Relaxed structures from a DFT study of atomic F adsorbed on Si-terminated tetragonal WSi2(112) precovered with 4.8 Cl per nm²

They can include metastable forms and reference structures, such as a clean host or a free molecule. Learned potentials proposed many of the starting structures, and made any amorphous part.

A slab (Cl6FSi60W24), relaxed in rev-vdW-DF2 with the first 48 atoms held:
91
Lattice="12.8777 0 0 -3.2607 9.6582 0 0 0 25" pbc="T T F"
Si 3.079 3.092 6
Si 9.518 3.092 6
Si -0.154 6.311 6
Si 6.285 6.311 6
Si 3.051 9.531 6
Si 9.49 9.531 6
Si 5.51 2.3 6.67
Si 11.949 2.3 6.67
Si 2.276 5.519 6.67
Si 8.715 5.519 6.67
Si -0.957 8.739 6.67
Si 5.482 8.739 6.67
W 1.479 1.485 7.322
W 7.918 1.485 7.322
W 4.685 4.705 7.322
W 11.124 4.705 7.322
W 1.451 7.924 7.322
W 7.89 7.924 7.322
Si 3.887 0.671 7.973
Si 10.326 0.671 7.973
Si 0.654 3.89 7.973
Si 7.093 3.89 7.973
Si 3.86 7.109 7.973
Si 10.299 7.109 7.973
Si 3.085 3.098 8.643
Si 9.524 3.098 8.643
Si -0.148 6.317 8.643
Si 6.29 6.317 8.643
Si 3.057 9.537 8.643
Si 9.496 9.537 8.643
W 5.493 2.283 9.294
W 11.932 2.283 9.294
W 2.26 5.503 9.294
W 8.699 5.503 9.294
W -0.973 8.722 9.294
W 5.465 8.722 9.294
Si 1.462 1.468 9.946
Si 7.901 1.468 9.946
Si 4.668 4.688 9.946
Si 11.107 4.688 9.946
Si 1.435 7.907 9.946
Si 7.874 7.907 9.946
Si 3.893 0.676 10.616
Si 10.332 0.676 10.616
Si 0.66 3.896 10.616
Si 7.099 3.896 10.616
Si 3.866 7.115 10.616
Si 10.304 7.115 10.616
W 3.083 3.093 11.259
W 9.527 3.09 11.257
W -0.154 6.312 11.257
W 6.279 6.318 11.28
W 3.052 9.529 11.252
W 9.489 9.537 11.26
Si 5.516 2.303 11.871
Si 11.943 2.295 11.879
Si 2.268 5.503 11.878
Si 8.712 5.536 11.872
Si -0.954 8.739 11.867
Si 5.476 8.727 12.022
Si 1.462 1.462 12.774
Si 7.908 1.451 12.771
Si 4.671 4.677 12.799
Si 11.113 4.68 12.758
Si 1.41 7.9 12.793
Si 7.879 7.928 12.757
W 3.901 0.69 13.137
W 0.673 3.905 13.141
W 7.115 3.905 13.139
W 10.332 7.125 13.142
W 10.392 0.738 13.192
W 3.831 7.11 13.161
Si 9.492 3.067 13.838
Si 3.013 9.524 13.849
Si 3.05 3.048 13.869
Si 6.391 6.234 13.876
Si -0.192 6.272 13.867
Si 9.499 9.477 13.854
Si -0.78 2.32 14.492
Si 5.604 2.29 14.479
Si 8.955 5.423 14.496
Si 2.291 5.559 14.5
Si -0.896 8.782 14.481
Si 5.023 7.841 15.116
Cl 6.308 9.572 15.481
Cl 5.596 2.299 16.567
Cl 12.017 2.275 16.578
Cl 8.87 5.437 16.582
Cl 2.184 5.468 16.581
Cl -0.904 8.759 16.567
F 4.812 7.506 16.668

A slab (Cl6FSi60W24), relaxed in rev-vdW-DF2 with the first 48 atoms held:
91
Lattice="12.8777 0 0 -3.2607 9.6582 0 0 0 25" pbc="T T F"
Si 3.079 3.092 6
Si 9.518 3.092 6
Si -0.154 6.311 6
Si 6.285 6.311 6
Si 3.051 9.531 6
Si 9.49 9.531 6
Si 5.51 2.3 6.67
Si 11.949 2.3 6.67
Si 2.276 5.519 6.67
Si 8.715 5.519 6.67
Si -0.957 8.739 6.67
Si 5.482 8.739 6.67
W 1.479 1.485 7.322
W 7.918 1.485 7.322
W 4.685 4.705 7.322
W 11.124 4.705 7.322
W 1.451 7.924 7.322
W 7.89 7.924 7.322
Si 3.887 0.671 7.973
Si 10.326 0.671 7.973
Si 0.654 3.89 7.973
Si 7.093 3.89 7.973
Si 3.86 7.109 7.973
Si 10.299 7.109 7.973
Si 3.085 3.098 8.643
Si 9.524 3.098 8.643
Si -0.148 6.317 8.643
Si 6.29 6.317 8.643
Si 3.057 9.537 8.643
Si 9.496 9.537 8.643
W 5.493 2.283 9.294
W 11.932 2.283 9.294
W 2.26 5.503 9.294
W 8.699 5.503 9.294
W -0.973 8.722 9.294
W 5.465 8.722 9.294
Si 1.462 1.468 9.946
Si 7.901 1.468 9.946
Si 4.668 4.688 9.946
Si 11.107 4.688 9.946
Si 1.435 7.907 9.946
Si 7.874 7.907 9.946
Si 3.893 0.676 10.616
Si 10.332 0.676 10.616
Si 0.66 3.896 10.616
Si 7.099 3.896 10.616
Si 3.866 7.115 10.616
Si 10.304 7.115 10.616
W 3.083 3.094 11.262
W 9.528 3.089 11.255
W -0.154 6.313 11.255
W 6.279 6.318 11.279
W 3.051 9.528 11.251
W 9.489 9.537 11.261
Si 5.516 2.303 11.87
Si 11.943 2.295 11.878
Si 2.272 5.506 11.882
Si 8.713 5.534 11.871
Si -0.954 8.739 11.867
Si 5.472 8.726 12.027
Si 7.884 7.934 12.742
Si 7.903 1.444 12.776
Si 1.462 1.463 12.775
Si 4.672 4.679 12.796
Si 11.112 4.679 12.757
Si 1.412 7.9 12.791
W 3.901 0.691 13.138
W 0.672 3.906 13.137
W 7.119 3.902 13.139
W 10.33 7.125 13.14
W 10.392 0.738 13.189
W 3.832 7.112 13.177
Si 9.492 3.063 13.836
Si 3.046 3.052 13.871
Si 6.405 6.227 13.865
Si -0.196 6.273 13.862
Si 3.009 9.517 13.854
Si 9.497 9.48 13.854
Si -0.782 2.32 14.491
Si 5.605 2.302 14.472
Si 8.962 5.415 14.495
Si 2.265 5.568 14.504
Si -0.904 8.786 14.48
Si 5.084 7.772 15.15
Cl 6.307 9.578 15.46
F 5.568 2.274 16.09
Cl 12.019 2.282 16.577
Cl 2.059 5.442 16.578
Cl 8.875 5.438 16.581
Cl -0.911 8.749 16.566
Cl 4.973 7.252 17.134

A slab (Cl6FSi60W24), relaxed in rev-vdW-DF2 with the first 48 atoms held:
91
Lattice="12.8777 0 0 -3.2607 9.6582 0 0 0 25" pbc="T T F"
Si 3.079 3.092 6
Si 9.518 3.092 6
Si -0.154 6.311 6
Si 6.285 6.311 6
Si 3.051 9.531 6
Si 9.49 9.531 6
Si 5.51 2.3 6.67
Si 11.949 2.3 6.67
Si 2.276 5.519 6.67
Si 8.715 5.519 6.67
Si -0.957 8.739 6.67
Si 5.482 8.739 6.67
W 1.479 1.485 7.322
W 7.918 1.485 7.322
W 4.685 4.705 7.322
W 11.124 4.705 7.322
W 1.451 7.924 7.322
W 7.89 7.924 7.322
Si 3.887 0.671 7.973
Si 10.326 0.671 7.973
Si 0.654 3.89 7.973
Si 7.093 3.89 7.973
Si 3.86 7.109 7.973
Si 10.299 7.109 7.973
Si 3.085 3.098 8.643
Si 9.524 3.098 8.643
Si -0.148 6.317 8.643
Si 6.29 6.317 8.643
Si 3.057 9.537 8.643
Si 9.496 9.537 8.643
W 5.493 2.283 9.294
W 11.932 2.283 9.294
W 2.26 5.503 9.294
W 8.699 5.503 9.294
W -0.973 8.722 9.294
W 5.465 8.722 9.294
Si 1.462 1.468 9.946
Si 7.901 1.468 9.946
Si 4.668 4.688 9.946
Si 11.107 4.688 9.946
Si 1.435 7.907 9.946
Si 7.874 7.907 9.946
Si 3.893 0.676 10.616
Si 10.332 0.676 10.616
Si 0.66 3.896 10.616
Si 7.099 3.896 10.616
Si 3.866 7.115 10.616
Si 10.304 7.115 10.616
W 9.512 3.091 11.249
W 3.08 3.097 11.26
W -0.158 6.318 11.26
W 6.292 6.307 11.278
W 3.052 9.538 11.253
W 9.492 9.532 11.261
Si 5.493 2.296 11.879
Si 11.946 2.315 11.869
Si 2.28 5.518 11.869
Si -0.965 8.737 11.878
Si 5.495 8.735 11.87
Si 8.705 5.508 12.026
Si 7.904 7.919 12.742
Si 1.449 1.469 12.784
Si 7.888 1.462 12.761
Si 4.659 4.695 12.785
Si 11.087 4.69 12.797
Si 1.419 7.903 12.771
W 3.9 0.691 13.136
W 10.334 0.703 13.141
W 0.683 3.907 13.141
W 3.865 7.136 13.137
W 7.092 3.864 13.178
W 10.367 7.174 13.188
Si 2.978 9.504 13.849
Si 3.035 3.065 13.866
Si 9.506 3.064 13.854
Si -0.159 6.271 13.853
Si 6.199 6.437 13.864
Si 9.432 9.539 13.856
Si 5.494 2.357 14.504
Si 11.959 2.401 14.487
Si 2.295 5.615 14.476
Si -0.921 8.861 14.488
Si 5.355 8.975 14.485
Si 7.753 5.118 15.149
Cl 9.548 6.355 15.458
F 2.274 5.543 16.093
Cl 5.372 2.133 16.576
Cl 11.903 2.383 16.575
Cl -0.974 8.806 16.576
Cl 5.407 8.93 16.57
Cl 7.236 5.006 17.132

A slab (Cl6Si60W24), relaxed in rev-vdW-DF2 with the first 48 atoms held:
90
Lattice="12.8777 0 0 -3.2607 9.6582 0 0 0 25" pbc="T T F"
Si 3.079 3.092 6
Si 9.518 3.092 6
Si -0.154 6.311 6
Si 6.285 6.311 6
Si 3.051 9.531 6
Si 9.49 9.531 6
Si 5.51 2.3 6.67
Si 11.949 2.3 6.67
Si 2.276 5.519 6.67
Si 8.715 5.519 6.67
Si -0.957 8.739 6.67
Si 5.482 8.739 6.67
W 1.479 1.485 7.322
W 7.918 1.485 7.322
W 4.685 4.705 7.322
W 11.124 4.705 7.322
W 1.451 7.924 7.322
W 7.89 7.924 7.322
Si 3.887 0.671 7.973
Si 10.326 0.671 7.973
Si 0.654 3.89 7.973
Si 7.093 3.89 7.973
Si 3.86 7.109 7.973
Si 10.299 7.109 7.973
Si 3.085 3.098 8.643
Si 9.524 3.098 8.643
Si -0.148 6.317 8.643
Si 6.29 6.317 8.643
Si 3.057 9.537 8.643
Si 9.496 9.537 8.643
W 5.493 2.283 9.294
W 11.932 2.283 9.294
W 2.26 5.503 9.294
W 8.699 5.503 9.294
W -0.973 8.722 9.294
W 5.465 8.722 9.294
Si 1.462 1.468 9.946
Si 7.901 1.468 9.946
Si 4.668 4.688 9.946
Si 11.107 4.688 9.946
Si 1.435 7.907 9.946
Si 7.874 7.907 9.946
Si 3.893 0.676 10.616
Si 10.332 0.676 10.616
Si 0.66 3.896 10.616
Si 7.099 3.896 10.616
Si 3.866 7.115 10.616
Si 10.304 7.115 10.616
W 3.051 9.533 11.246
W 3.084 3.087 11.258
W 9.523 3.093 11.259
W -0.154 6.311 11.257
W 6.28 6.314 11.266
W 9.491 9.536 11.261
Si 5.516 2.305 11.872
Si 11.944 2.293 11.88
Si 2.276 5.509 11.879
Si 8.712 5.538 11.87
Si -0.95 8.737 11.87
Si 5.474 8.728 12.018
Si 1.465 1.462 12.771
Si 7.91 1.461 12.774
Si 4.674 4.672 12.793
Si 11.108 4.686 12.768
Si 1.421 7.898 12.797
Si 7.875 7.919 12.776
W 3.912 0.686 13.139
W 0.674 3.905 13.136
W 7.111 3.92 13.142
W 10.333 7.124 13.142
W 10.388 0.735 13.198
W 3.848 7.096 13.152
Si 9.483 3.08 13.844
Si 3.053 3.037 13.863
Si -0.186 6.267 13.865
Si 6.311 6.289 13.881
Si 3.055 9.49 13.853
Si 9.489 9.484 13.855
Si 5.652 2.245 14.476
Si 12.051 2.362 14.496
Si 2.326 5.506 14.492
Si 8.831 5.517 14.491
Si -0.902 8.786 14.483
Si 4.855 7.664 15.44
Cl 6.292 9.559 15.409
Cl 5.632 2.28 16.563
Cl 12.007 2.335 16.579
Cl 2.25 5.431 16.583
Cl 8.795 5.511 16.576
Cl -0.903 8.751 16.569
